Within ωB97X-D3(BJ), gaseous Ti(NH2)2⁺ (doublet, cation of: diamidotitanium) is found to have a zero-point energy of 1.352 eV, a lowest harmonic wavenumber of 168 cm-1 and a highest harmonic wavenumber of 3602 cm-1.
Within ωB97X-D3(BJ), gaseous TaF5(NMe3) (name: pentafluoro(trimethylamine)tantalum) is found to have a zero-point energy of 3.717 eV.
Within ωB97X-D3(BJ), gaseous Pd(OH)2⁻ (doublet, anion of: dihydroxopalladium) is found to have a zero-point energy of 0.673 eV, a lowest harmonic wavenumber of 101 cm-1 and a highest harmonic wavenumber of 3855 cm-1.
gaseous W(CO)5(OH2)⁻ (doublet, in loosely held pieces, anion of: aquapentacarbonyltungsten) was studied in ωB97X-D3(BJ), where its zero-point energy equals 1.703 eV.
Within ωB97X-D3(BJ), gaseous Al(SiH3) (name: (silyl)aluminium) is found to have a zero-point energy of 0.633 eV, a lowest harmonic wavenumber of 276 cm-1 and a highest harmonic wavenumber of 2183 cm-1.
Within ωB97X-D3(BJ), gaseous Pt(PF3)2⁻ (doublet, anion of: bis(trifluorophosphine)platinum) is found to have a zero-point energy of 0.534 eV.
Within ωB97X-D3(BJ), gaseous GeEt (name: ethylgermanium) is found to have a zero-point energy of 1.722 eV, a lowest harmonic wavenumber of 117 cm-1 and a highest harmonic wavenumber of 3124 cm-1.
gaseous SnH2Br⁻ (singlet, anion of: bromodihydridotin) was studied in ωB97X-D3(BJ), where its zero-point energy equals 0.329 eV.
Within ωB97X-D3(BJ), gaseous NHtBu⁻ (singlet, anion of: tert-butylaminyl radical) is found to have a zero-point energy of 3.616 eV.
Within ωB97X-D3(BJ), gaseous LaMe⁻ (doublet, anion of: methyllanthanum) is found to have a zero-point energy of 0.847 eV, a lowest harmonic wavenumber of 163 cm-1 and a highest harmonic wavenumber of 3048 cm-1.
Within ωB97X-D3(BJ), gaseous YCl2(NEtMe)⁻ (doublet, anion of: dichloro(ethylmethylamido)yttrium) is found to have a zero-point energy of 3.027 eV.
gaseous PtOBr2⁻ (doublet, anion of: dibromooxoplatinum) was studied in ωB97X-D3(BJ), where its zero-point energy equals 0.094 eV.
Within ωB97X-D3(BJ), gaseous Ga(NEtMe)3 (name: tris(ethylmethylamido)gallium) is found to have a zero-point energy of 9.077 eV.
gaseous MoCl4(OH) (name: tetrachloro(hydroxo)molybdenum) was studied in ωB97X-D3(BJ), where its zero-point energy equals 0.516 eV, its lowest harmonic wavenumber equals 62 cm-1 and its highest harmonic wavenumber equals 3828 cm-1.
Within ωB97X-D3(BJ), gaseous SiBr(NMe2)⁻ (doublet, anion of: bromo(dimethylamido)silicon) is found to have a zero-point energy of 2.255 eV.
Within ωB97X-D3(BJ), gaseous Ga(CF3)2⁻ (singlet, anion of: bis(trifluoromethyl)gallium) is found to have a zero-point energy of 0.674 eV.
gaseous AsFCl (name: chlorofluoroarsenic) was studied in ωB97X-D3(BJ), where its zero-point energy equals 0.084 eV.
gaseous CClBr2I (name: dibromochloroiodomethane) was studied in ωB97X-D3(BJ), where its zero-point energy equals 0.215 eV, its lowest harmonic wavenumber equals 126 cm-1 and its highest harmonic wavenumber equals 801 cm-1.
gaseous AlMe(nPr) (name: methyl(propyl)aluminium) was studied in ωB97X-D3(BJ), where its zero-point energy equals 3.502 eV.
gaseous CrO2Cl(NH2) (name: amidochlorodioxochromium) was studied in ωB97X-D3(BJ), where its zero-point energy equals 0.956 eV, its lowest harmonic wavenumber equals 194 cm-1 and its highest harmonic wavenumber equals 3694 cm-1.
gaseous VO(OH)⁺ (doublet, cation of: hydroxooxovanadium) was studied in ωB97X-D3(BJ), where its zero-point energy equals 0.447 eV.
Within ωB97X-D3(BJ), gaseous Hf(SMe)4 (name: tetrakis(methanethiolato)hafnium) is found to have a zero-point energy of 4.273 eV.
Within ωB97X-D3(BJ), gaseous MoMeCl5⁺ (doublet, rearranged, cation of: pentachloro(methyl)molybdenum) is found to have a zero-point energy of 1.242 eV.
gaseous NbO(NH2)3⁺ (doublet, cation of: triamidooxoniobium) was studied in ωB97X-D3(BJ), where its zero-point energy equals 2.150 eV.